Computed values

Q: What does optB88-vdW give for a 2D slab of In2SeS in P3m1 (1 monolayer)?
A: The cleavage energy E_cl is 0.34 J m-2.